{"formula": "AuCu3-type UTl3", "case": "point defect La_U, 1 out of 8", "xc": "PBEsol", "electronic density of states near the Fermi level (within about 0.4 eV) [states/eV per atom]": 1.567, "spin polarization near the Fermi level [%]": 6.44, "total magnetic moment per cell [Bohr magnetons]": 3.175, "maximum spin magnetic moment on a single atom [Bohr magnetons]": 2.588}